O_ads on Ni(111) covered with one monolayer of Fe / r2SCAN (our DFT code) / O adsorption energy at 1/4 ML -3.37 eV / O adsorption energy from 1/4 to 1/2 ML -2.31 eV / O adsorption energy from 1/2 to 1 ML -1.35 eV / upright O vibration at 1/4 ML 523 cm⁻¹
substitutional Sn on Ge site 5 of plane 4, with 1 Ge and 3 Si nearest neighbors, in wide sample 3 of an amorphous Ti0.50(Si,Ge)0.50 contact to Si0.5Ge0.5 / PET-MAD (a learned potential, unrelaxed) / segregation energy from the bulk 0.111 eV
a Σ5(310) grain boundary in Mo with C in hole 1 and S for its roomy atom / PET-MAD (a learned potential) / segregation energy per defect -1.40 eV / excess volume 1.13 Å
O_ads on Cu(111) covered with one monolayer of V / r2SCAN (VASP) / O adsorption energy at 1/4 ML -4.98 eV / O adsorption energy from 1/4 to 1/2 ML -4.76 eV / O adsorption energy from 1/2 to 1 ML -3.41 eV / upright O vibration at 1/4 ML 537 cm⁻¹
a (10-13) grain boundary in Ru with its tight atom taken out / r2SCAN / segregation energy per defect -0.881 eV / boundary energy 2.18 J/m² / excess volume 0.533 Å / specific resistance 0.5673 fΩ m²
Se_Si at the a-Ti0.50(Si,Ge)0.50/Si0.5Ge0.5 interface (layer 1, site 6, neighbors: 3 Ti + 3 Si, wide sample 2) / PET-MAD (a learned potential, unrelaxed) / segregation energy from the bulk -1.78 eV
P for Ge in plane 5 (site 3, with 3 Ge and 1 Si as neighbours) at a contact of amorphous Ti0.50(Si,Ge)0.50 on Si0.5Ge0.5, sample 9 / r2SCAN / volume added by the dopant 0.692 Å³ / energy left once the dopant is taken out 0.00047 eV / volume change left once the dopant is taken out, in size 0.84 Å³
(10-11) grain boundary in ruthenium where O occupies void 1 and C occupies void 2 / LDA (SIESTA, on a learned potential's structure, single-ζ) / specific resistance 1.048 fΩ m²